DFT results

PtSn3Se2S6 [P-3m1] by HSE06+D3 -> formation energy -0.48 eV per atom
GaInGeAs2 [Imm2, no. 44], (152) face by r2SCAN+rVV10 -> surface energy 0.81 J/m²
GeSi9C10 [P3m1] by HSE06 -> formation energy -0.20 eV per atom
CaNaB4C4 [I422, no. 97], spin-orbit: if heavy by r2SCAN -> resistivity at 300 K of a square wire 8 nm wide in r2SCAN, with any correction for spin-orbit coupling 42.6 μΩ cm
Be2PO3N [P21/m, no. 11] by HSE06 -> computed band gap 6.55 eV
InNb2Ti2Zr [P4mm, no. 99] by r2SCAN -> bulk modulus 113 GPa
bismuth orthoborate (BiBO3) [Cc, no. 9] by r2SCAN -> net magnetic moment 0.00 μB per atom
Cu3ThLaBaSb4 [P1, no. 1] by r2SCAN+rVV10 -> bulk modulus 73 GPa
PtSi2 [Pnnm, no. 58] by r2SCAN -> formation energy -0.42 eV per atom
GaGeAs [Pmn21, no. 31] by r2SCAN+rVV10 -> bulk modulus 73 GPa
GaVRu2 [Fm-3m, no. 225], spin-orbit: if heavy by r2SCAN with the coupling to phonons -> Sommerfeld coefficient γ in r2SCAN, with any correction for spin-orbit coupling 1.40 mJ/(mol K²)
AlAcLi2S4 [P3121, no. 152] by r2SCAN -> computed least direct gap 3.02 eV
Al3OsTa2 [P63/mmc, no. 194], (10-10) face by PBEsol -> surface energy 2.04 J/m²
LaAg8In3 [I41/amd] by r2SCAN -> density 9.00 g/cm³, cohesive energy 2.98 eV/atom, states at Fermi level 0.512 per eV per atom
CuRbSe4 [P212121, no. 19] by DD-r2SCANH with spin-orbit coupling -> computed band gap 1.90 eV
Ni6NaO12 [P-31m, no. 162] by r2SCAN -> density 4.39 g/cm³, energy above competing phases 24 meV/atom, cohesive energy 4.34 eV/atom, states at Fermi level 0.39 per eV per atom
Zr5Mo [C2/m], (20-1) surface by r2SCAN -> surface energy 1.71 J/m²
GaIrMo [F-43m, no. 216] by r2SCAN+rVV10 -> volume 16.9 Å³ per atom
V3Ni2CuCa2O12 [Iba2, no. 45] by r2SCAN+U (remark: without scattering by spins) -> lattice thermal conductivity along a at 300 K by the Boltzmann equation in r2SCAN+U 1.87 W/(m K), lattice thermal conductivity along b at 300 K by the Boltzmann equation in r2SCAN+U 2.17 W/(m K), lattice thermal conductivity along c at 300 K by the Boltzmann equation in r2SCAN+U 1.88 W/(m K), lattice thermal conductivity in its best direction at 300 K by the Boltzmann equation in r2SCAN+U 2.17 W/(m K), mean lattice thermal conductivity with one isotope of each element at 300 K by the Boltzmann equation in r2SCAN+U 1.98 W/(m K)
Sb2O9S2 [C2/c, no. 15] by r2SCAN -> formation energy -1.39 eV per atom
VOF [I4/m], temperature: 300 by Boltzmann equation in the hybrid HSE06 (remark: without scattering by spins, k-mesh untested) -> mean lattice thermal conductivity at 300 K by the Boltzmann equation in HSE06 13.43 W/(m K), lattice thermal conductivity in HSE06 at 300 K in the worst direction 7.47 W/(m K), ratio of the lattice thermal conductivity in HSE06 at 300 K in the best direction to that in the worst 3.4
CsAlO2 [Fd-3m] by r2SCAN -> net magnetic moment 0.00 μB per atom
RaTe [Fm-3m] by r2SCAN+rVV10 -> net magnetic moment 0.00 μB per atom
Cu2Ni2MnGd [Imm2, no. 44], (110) face by r2SCAN -> work function 4.10 eV
MgCr2O4 [Fd-3m], (331) surface by r2SCAN+U -> surface energy 2.29 J/m²
Zn2Mg3Sr [P6/mmm, no. 191] by r2SCAN -> shear modulus 20 GPa, Young's modulus 52 GPa
WVYLiO6 [R3, no. 146] by r2SCAN+U -> formation energy -2.69 eV per atom
Ag2HgGeTe2S2 [C2] by G0W0 from r2SCAN -> complexity factor of the holes by G0W0 0.9, hole mass by G0W0, in the lightest direction 0.37 mₑ, hole mass by G0W0, in the heaviest direction 1.47 mₑ, assured complexity factor of the holes by G0W0 0.9, assured density-of-states mass of the holes by G0W0 0.49 mₑ
KNaCu6S4 [R-3m] by r2SCAN+rVV10 -> bulk modulus 25 GPa
AgLi2Sb [F-43m, no. 216], gap: HSE06, wavelength: 365, period: 100, width: 30, height: 150 by an index that was given by hand (remark: with an index that was given by hand) -> wire-grid extinction ratio at 365 nm 63.1 dB, wire-grid transmittance at 365 nm 58 %, film's refractive index n at 365 nm 3.95, film's extinction coefficient k at 365 nm 2.47
AuTlGeTe3 [P4/mcc, no. 124], (110) face by r2SCAN -> surface energy 0.15 J/m²
Ga2ZnIr4Ge3 [P21212, no. 18] by r2SCAN -> formation energy -0.38 eV per atom